Calculated properties

Q: What does HSE06@PBE give for an atomically thin sheet of ordered Hf0.5Zr0.5Se2 (#13) (2 ML)?
A: The IP is 6.00 eV.

Q: What does HSE06@PBE give for an atomically thin sheet of ordered WS1.5Se0.5 (#8) (3 ML) (remark: doubtful)?
A: The IP is 5.70 eV.